Formula; Symmetry; System; Functional; Remark; Result
RbTe2Y; R-3m; -; GGA-PBEsol; -; "hole mass (harmonic mean over directions) 0.317 m_e; shear modulus (Hill average) 17.83 GPa; Young's modulus (Hill average) 44.64 GPa; elastic constant C11 55.49 GPa; elastic constant C12 15.50 GPa"
MgSe2; Pa-3; same cell size and shape as MgTe2; GGA-PBEsol; doubtful; hole mass (harmonic mean over directions) 0.891 m_e
rock-salt BaSe; Fm-3m; -; GGA-PBEsol; -; hole mass (harmonic mean over directions) 0.450 m_e
Sc2InAlN4; R3m; -; GGA-PBEsol; -; "hole mass (harmonic mean over directions) 0.615 m_e; shear modulus (Hill average) 135.3 GPa; Young's modulus (Hill average) 334.9 GPa; elastic constant C11 412.2 GPa; elastic constant C12 127.7 GPa"